Calculated properties

Crystal & Symmetry & System & Method & Remark & Result \\
\hline
wurtzite AlN with 25% Sr and 25% Ge on the cation sublattice & - & fully relaxed, single Al24Sr12Ge12N48 SQS & r²SCAN+rVV10 & - & longitudinal sound speed along c at open circuit 7.60 km/s \\
amorphous Ga-Zn mixed oxide with a molar Ga-to-Zn ratio of 1:2 & - & O atom (bonded to 2 Ga and 2 Zn; 3.06 Å from the defect) at an O vacancy holding two H (charge +2; as one H on metal and a hydroxyl; the missing O was bonded to 4 Zn; nearest metals Zn at 1.8 Å, Zn at 1.9 Å, Zn at 2.1 Å, Zn at 2.4 Å and Zn at 3.4 Å) & r²SCAN & not checked against measurements; a learned potential made the glass; without the cell's charged background, about 0.2 eV higher per unit of positive charge; with the core hole its sign may differ & initial-state O 1s binding-energy shift (relative to its element's mean in the defect-free film) 0.09 eV; initial-state O 1s binding-energy shift (relative to the same atom without the defect) 0.07 eV \\
Al(C2H5)2(MeCp) adsorbed on Al-terminated D023-ZrAl3(110) & - & - & r²SCAN+rVV10//rev-vdW-DF2 & the same calculation in rev-vdW-DF2 missed its lab check; some starts fell apart, so it may be short-lived & adsorption energy (negative if bound) -1.22 eV; formation energy (against Al(s), CH4(g) and H2(g)) 9.02 eV \\
AsH3 adsorbed on aminated monoclinic HfO2(001), with 3.8 bridging NH2 and 3.8 bridging OH per nm² & - & associative (non-dissociative) adsorption at 0.95 nm⁻² & ωB97M-V//r²SCAN+rVV10 & not checked against measurements; the surface is metastable, as it has a lower form & adsorption energy (negative if bound) -0.48 eV \\
luzonite Ga0.75Al0.25As & - & Ru-for-Ga substitution, alloy with ordered site occupancies, growth conditions best suited to forming the defect, μ_Ru − μ_Ru(elemental) = -0.6 eV, μ_Ga − μ_Ga(elemental) = -0.53 eV & r²SCAN with HSE06 band edges & the defect may not keep this charge in a larger cell; not checked against measurements & formation energy with Fermi level at valence band top (charge -3) 7.68 eV \\
ordered ZnSe0.25S0.75 & P-43m, no. 215 & Si-for-Zn substitution, ordered alloy & r²SCAN with HSE06 band edges & the host's gap may be too narrow & transition level above valence band (+2/0) 2.08 eV; transition level below conduction band (+2/0) 0.96 eV \\
loss of one F atom from adsorbed TiF3 to the Si/Ti-terminated Ti5Si3(0001) surface, leaving TiF2* and F* & - & - & harmonic transition-state theory on RPBE//rev-vdW-DF2 & the program warned about an electronic state & log10 of the forward rate constant in s⁻¹ (200 °C) 7.2; log10 of the forward rate constant in s⁻¹ (300 °C) 8.2; log10 of the forward rate constant in s⁻¹ (400 °C) 8.9; log10 of the backward rate constant in s⁻¹ (300 °C, per site at unit coverages) 6.2 \\
α-quartz SiO2(0001) with 9.7 geminal silanols per nm², after adding 5.6 HF per nm² & - & one impact of a neutral 25 eV Ar atom, normally incident, aim offset 0.1 Å from the highest Si atom, line passing O (3.1 Å above the top) at 0.63 Å and H (2.6 Å above the top) at 0.63 Å, slab 0 K, depth origin at the host's highest atom, increasing downward, negative above & r²SCAN molecular dynamics & one trajectory, not a mean & distance from the projectile to its nearest atom (at 1.2 fs) 3.33 Å; distance from the projectile to its nearest atom (at 7.1 fs) 2.70 Å; distance from the projectile to its nearest atom (at 13 fs) 2.10 Å; distance from the projectile to its nearest atom (at 20.4 fs) 1.69 Å; distance from the projectile to its nearest atom (at 30.3 fs) 2.14 Å; distance from the projectile to its nearest atom (at 41.2 fs) 2.24 Å \\
reaction Si2H6* + Br* → SiH3SiH2* + HBr* on Si-terminated Mo3Si(110) precovered with 7.4 Br per nm² & - & 1.35 nm² of surface per periodic cell & RPBE//rev-vdW-DF2 & the layer rearranges into a higher form than its reference, and a lower one may exist; the barrier may be too low, as DFT didn't follow the whole path; it binds differently on the clean surface & energy of the transition state less that on the clean surface, both relative to the gas 3.56 eV \\
dissociative ionization of gaseous WF2Cl4 into WFCl4 + F⁺ + 2 e⁻ by electron impact & - & - & CCSD(T)//ωB97X-D3(BJ) & not checked against measurements; some of this molecule's thresholds have a large triples correction & thermochemical threshold energy at 0 K 21.22 eV \\
reaction Ir(cod)(Cp)* → Ir(cyclo[CCH2CH2CHCHCH2CH2CH])(Cp)* + H* on Ir(111) precovered with 5.6 NH per nm² & - & 1.61 nm² cell, cod: 1,5-cyclooctadiene & optB88-vdW//rev-vdW-DF2 & the same calculation in rev-vdW-DF2 missed its lab check on clean surfaces' barriers; the layer has a lower arrangement that the search missed; the layer rearranges into a higher form than its reference, and a lower one may exist; the search may have missed a lower arrangement of the layer & activation barrier from the adsorbed reactant 1.42 eV; energy of the transition state relative to the gas-phase reactant 0.19 eV \\
bare Au(111) surface & - & ordered monolayer of the carboxylic acid C8H8O2 (R-COOH → RCOO* + ½ H2, R = benzyl), grafting density 3.92 molecules/nm², 2 per simulation cell & rev-vdW-DF2 & this kind of calculation missed its lab check; without the herringbone reconstruction & monolayer thickness (from the uncoated surface's top atom to the molecules', not counting H) 6.7 Å \\